- ZnGeN2 (space group #166), +1% biaxial strain in the (10-10) plane: DFT-PBEsol strain energy per atom 2.161 meV atom⁻¹, average in-plane normal stress (+ tensile, − compressive) 4.235 GPa
- Ca2Rh3As (space group #166), -1% biaxial strain in the (0001) plane: PET-OMAD-S (machine-learned potential) strain energy per atom 2.384 meV atom⁻¹, average in-plane normal stress (+ tensile, − compressive) -2.223 GPa
- spinel MgV2O4 (space group #227), -0.8% uniaxial strain along [001]: SevenNet-0 (machine-learned potential) (remark: not the ground state) strain energy per atom -0.020 meV atom⁻¹, tension-positive uniaxial stress 0.043 GPa
- GeSi2 (space group #156), -1.2% uniaxial strain along [0001]: Tersoff (force field) strain energy per atom 1.564 meV atom⁻¹, tension-positive uniaxial stress -2.008 GPa
- WZ AlAs, +2.4% uniaxial strain along [0001], other dimensions held: PET-MAD-S 1.6 (machine-learned potential) strain energy per atom 5.777 meV atom⁻¹, tension-positive uniaxial stress 3.344 GPa
- AgAuCl4 (space group #15), +2% biaxial strain in the (001) plane, other dimensions held: PET-OMAD-S+D3(BJ) (machine-learned potential) strain energy per atom 2.417 meV atom⁻¹, average in-plane normal stress (+ tensile, − compressive) 0.794 GPa
- BeLiVO4 (space group I-4), +0.75% biaxial strain in the (100) plane: DFT-r2SCAN strain energy per atom 0.494 meV atom⁻¹, average in-plane normal stress (+ tensile, − compressive) 0.956 GPa
- CsLiGeF6 (space group P312), -1.5% biaxial strain in the (0001) plane: BEEF-vdW strain energy per atom 1.847 meV atom⁻¹, average in-plane normal stress (+ tensile, − compressive) -0.831 GPa